Simulation summary

In₂CuAgTe₂Se₂ (C2)
functional: r2SCAN+rVV10
formation energy: -0.41 eV/atom

IrY₂O₆ (11-3) surface (P2₁/c)
functional: r2SCAN meta-GGA
surface energy: 1.01 J/m2

SnPtY₂ (P2₁/m)
functional: r2SCAN meta-GGA
density: 8.13 g/cm³
energy above competing phases: -2 meV/atom
cohesive energy: 5.42 eV/atom
states at Fermi level: 0.25 per eV per atom

Ga₂InAg₃Se₆ (I-4), interstitial phosphorus (Pᵢ)
functional: r2SCAN+rVV10, against HSE06's band edges
defect's donor level, below the conduction-band bottom: 0.76 eV
defect's acceptor level, above the valence-band top: 0.73 eV
defect's deepest level, from the nearer band edge: 0.54 eV

Sb₂Se (P-3m1)
functional: rev-vdW-DF2, for its lowest face
surface energy: 0.23 J/m²

Cd₂Au₄Na (I4/mmm)
functional: r2SCAN meta-GGA
shear modulus: 26 GPa
Young's modulus: 71 GPa

ordered AgIn₀.₅Ga₀.₅Te₂ (I-4)
functional: HSE06+D3
formation energy: -0.30 eV/atom

PbGe₂I₆ (R-3m)
functional: r2SCAN+rVV10
density: 5.47 g/cm³
energy above competing phases: 12 meV/atom
cohesive energy: 2.65 eV/atom

RbGe₃As₃ (Pnma)
functional: G0W0 with spin-orbit coupling
calculated band gap: 1.67 eV

ordered Mg₀.₅Cd₀.₅Br₂ (R-3m)
functional: HSEsol
formation energy: -1.34 eV/atom

In₄HgAs₄Se (11-20) surface (R3m)
functional: RPBE
remark: on (11−20), C next to In, O to As and In, at a higher saddle than the lowest, with the bond at 1.73 Å
transition-state energy for splitting CO2 in RPBE: 2.35 eV

RhPt2 (Immm), (012) surface
functional: r2SCAN meta-GGA
surface energy: 1.99 J/m2

Cd₇Cu₁₆GeSi₈S₃₂ (Cm)
functional: HSE06 hybrid DFT
density: 4.16 g/cm³
energy above competing phases: 11 meV/atom

rutile SnO₂ (P4₂/mnm), substitutional tantalum on the tin site (TaSn)
functional: a hydrogen-like model (on r2SCAN's band mass)
remark: a hydrogen-like estimate
defect's deepest level by HSE06, from the nearer band edge: 0.02 eV
Ta's donor level below the conduction-band bottom, by HSE06: 0.02 eV

Cr₄CaC₄ (I4/m)
functional: r2SCAN meta-GGA
magnetic moment: 0.33 μB/atom

In₂SeS₂ (Cc)
functional: r2SCAN meta-GGA
volume: 27.9 Å³/atom

CuPbF₄ (I4/mcm)
functional: DFT (PBEsol)
volume: 14.6 Å³/atom

InSiSe₃ (P-31m), start: r²SCAN, carriers: electrons
functional: G0W0 from r2SCAN, with spin-orbit coupling where it matters, at 300 K
density-of-states mass of the electrons by G0W0: 0.14 mₑ

RuCa₂K₃O₆ (C2/m)
functional: r2SCAN meta-GGA
formation energy: -2.09 eV/atom

Pd₇ZrAs₂ (I4/mmm)
functional: r2SCAN meta-GGA
density: 9.92 g/cm³
energy above competing phases: 11 meV/atom
cohesive energy: 4.57 eV/atom
states at Fermi level: 0.45 per eV per atom

CdMg₂S₃ (Fdd2)
functional: an optimally tuned hybrid (PBE-based, with a spin-orbit correction)
calculated excess of the least direct gap over the band gap, by the optimally tuned hybrid: 0.00 eV

VTiC (112) surface (I-42d)
functional: r2SCAN meta-GGA
surface energy: 2.91 J/m2

V₃TaSe₈ (P-6m2)
functional: r2SCAN+rVV10
remark: the magnetic order is undecided
magnetic moment: 0.14 μB/atom

Cr2VO6 (P42/mnm)
functional: r2SCAN meta-GGA
elongation of the equilibrium shape: 1.55
flatness of the equilibrium shape: 1
share of the equilibrium shape on its main form of face: 53 %
mean surface energy of the equilibrium shape: 0.968 J/m²
formation energy of a 5 nm particle: -2.284 eV per atom
sphericity of the equilibrium shape: 0.91